Simulation summary

Formula, Symmetry, System, Theory, Remark, Surface energy [J/m2]
Ti₃Se₄, C2/m, "(110) surface plane, 10.0 Å film", r2SCAN, -, 0.73
V₆W₅Mo, Immm, "(001) surface plane, 6.4 Å film", r2SCAN, -, 3.24
V₃Ru₄Ni, I4/mmm, "(100) surface plane, 6.3 Å film", r2SCAN+rVV10, -, 3.10
Co₄ZnGa₃, R-3m, "(11-20) surface plane, 10.0 Å film", SG4, doubtful: it includes the strain energy of another functional's geometry, 2.09
TiCoP, Pnma, "(010) surface plane, 3.5 Å film", HSEsol, doubtful: it includes the strain energy of another functional's geometry, 2.94
Zr2V3Ru, P63/mmc, "(10-10) surface, 13.6 Å film", r2SCAN, -, 2.38
TiMn₂Ga₅, I4/mmm, "(100) surface plane, 9.5 Å film", HSE06, doubtful: it includes the strain energy of another functional's geometry, 1.12
Y₃Pd₂Zn, P-3m1, "(10-10) surface plane, 8.5 Å film", r2SCAN+rVV10, -, 1.35
Pb₃S₂Se, P2₁/m, "(010) surface plane, 6.3 Å film", r2SCAN, -, 0.49
BaSr₈Ca₄, I4/m, "(100) surface plane, 22.1 Å film", PBEsol, -, 0.47
ordered In₀.₅Al₀.₅P, I-42d, "(110) surface plane, 4.0 Å film", r2SCAN, -, 0.72
Zn₃SSeTe, Imm2, "(100) surface plane, 6.0 Å film", r2SCAN, -, 0.41